Q: What does DFT (r2SCAN) give for Ca₃P₃Pt₂ in No. 63?
A: The mean interband ε″ (800–2500 nm) is 10.

Q: What does DFT (r2SCAN) give for PRu₂Zn₂ in No. 127?
A: The mean interband ε″ (800–2500 nm) is 17.

Q: What does DFT (r2SCAN) give for C₂GaZr₄ in No. 63?
A: The mean interband ε″ (800–2500 nm) is 24.

Task: estimate the DFT (r2SCAN) result for AlMgSc in No. 194.
Answer: mean interband ε″ (800–2500 nm) 30

Task: estimate the DFT (r2SCAN) result for BaGe₃Rh₆Si in No. 187.
Answer: mean interband ε″ (800–2500 nm) 35

Task: estimate the DFT (r2SCAN) result for Cu₃SiTi₂ in No. 194.
Answer: mean interband ε″ (800–2500 nm) 41

Q: What does DFT (r2SCAN) give for Sc3Ir2Ga9 in Immm?
A: The mean interband ε″ (800–2500 nm) is 29.

Q: What does DFT (r2SCAN) give for Pd₆S in No. 163?
A: The mean interband ε″ (800–2500 nm) is 43.

Task: estimate the DFT (r2SCAN) result for Ru₃Ta₄V in No. 123.
Answer: mean interband ε″ (800–2500 nm) 43

Task: estimate the DFT (r2SCAN) result for Ni₃Ti₅ in No. 140.
Answer: mean interband ε″ (800–2500 nm) 54

Q: What does DFT (r2SCAN) give for AsB₂V₅ in No. 140?
A: The mean interband ε″ (800–2500 nm) is 45.

Q: What does r2SCAN+rVV10 give for In₃SbSe₂ in No. 139?
A: The mean interband ε″ (800–2500 nm) is 14.

Task: estimate the DFT (r2SCAN) result for HfNi₂Sn₂ in No. 129.
Answer: mean interband ε″ (800–2500 nm) 30

Task: estimate the DFT (r2SCAN) result for AuLaSi₃Y in No. 69.
Answer: mean interband ε″ (800–2500 nm) 21

Q: What does DFT (r2SCAN) give for Ti2CAs in R3m?
A: The mean interband ε″ (800–2500 nm) is 24.

Q: What does DFT (r2SCAN) give for Au₆PdZn₂ in No. 12?
A: The mean interband ε″ (800–2500 nm) is 35.